GGA-PBEsol run on K3AgCl4 (Cmmm), on the lattice of K3NaCl4 finished: calculated minimum vertical band gap = 2.887 eV
GGA-PBEsol run on SiC (carborundum) (No. 187) finished: calculated band gap Eg = 0.0 eV; vs experimental value: SiC (α, P63mc): band gap = 2.99 eV (300 K)
LDA run on AlRbTe₂ (No. 140) finished: formation energy = -0.8 eV per atom
SevenNet-l3i5 (machine-learned potential) run on Mg₂SnO₄ (magnesium orthostannate) (No. 74) (remark: without LO-TO splitting) finished: highest Γ-point phonon frequency = 680 cm⁻¹
HSE run on YScGe2O7 (C2) finished: frequency of the lowest Γ-point optical mode (negative values denote imaginary frequencies) = 98.45 cm⁻¹
PET-OMat-S (machine-learned potential) run on Ir₄LaSr (No. 216) finished: formation energy = -0.5 eV per atom
r2SCAN+D3(BJ)-ATM run on BeSe (P42/mnm) finished: atomic volume = 18 Å³/atom
LDA run on In₅AuS₄Se₄ (No. 111) (remark: doubtful: it includes the strain energy of another functional's geometry) finished: formation energy = -0.5 eV per atom
r2SCAN-L run on NiAlP (F-43m) finished: DOS within ~0.2 eV of EF = 0.170 states/eV per atom, mean carrier speed at the Fermi energy = 4.566 10⁵ m/s
HSE run on ZrSrN₂ (No. 166) finished: calculated minimum vertical band gap = 1.715 eV
HSE run on V₂YLaO₈ (No. 119) finished: bulk modulus K = 123 GPa
r2SCAN-L run on FeBa₂O₂F₂ (No. 139), keeping the Sr₂FeO₂F₂ lattice finished: calculated band gap Eg = 0.0 eV